DFT results

Within mBEEF, BeHg3S4 [Amm2] is found to have a m_e* of 0.11 m0.
A (10-10) slab of β-strontium cyanamide [R-3m] (4.6 Å film) was studied in PBEsol, where its γ_surf equals 0.96 J m-2.
Within HSE06, a neutral La-on-Sn antisite (LaSn) in La2SnGe2 [P4/mbm] (30-atom cell) is found to have a density of states within about 0.4 eV of the Fermi energy of 0.409 states/eV per atom.
Within HSE06, a (110) slab of Fe3Co2Ni3 [P4mm] (6.9 Å film) (remark: doubtful: it includes the strain energy of another functional's geometry) is found to have a γ_surf of 1.66 J m-2.
Bi substituting for Se (BiSe) (next to 2 Ta and 1 W) in TaWS3Se [P1] (1 in 4) was studied in r2SCAN+D3(BJ), where its energy of substitution equals 1.92 eV.
Within vdW-DF3-opt2, the (0001) surface of Ta2Nb5 [R-3m] (13.3 Å film) is found to have an E_vac − E_F of 4.12 eV.
Ti23PdIr8 [I-4m2] was studied in rMS-RPBEl, where its density of states within about 0.4 eV of the Fermi energy equals 1.192 states/eV per atom.
A (001) slab of ZrInSn [Cmcm] (4.2 Å film) was studied in r2SCAN, where its E_vac − E_F equals 4.09 eV.
Te substituting for Br in RbMgSbBr6 [P312] (5.56% Te) was studied in DD-r2SCANH, where its theoretical energy of the lowest unoccupied state relative to the highest occupied state equals 2.719 eV, its total spin moment per cell equals 1 μB and its largest local spin magnetic moment μ_spin equals 0.614 μB.
Within r2SCAN, a (010) slab of Bi3AsSe3 [P2_1/m] (10.5 Å film) is found to have a γ_surf of 0.45 J m-2.
A (100) slab of YScIn2N4 [I-4m2] (11.8 Å film) was studied in WC, where its conduction band minimum below the vacuum level equals 2.93 eV.
A (010) slab of CsAu2P [Cmcm] (14.4 Å film) was studied in PBEsol, where its theoretical min. direct gap equals 1.032 eV.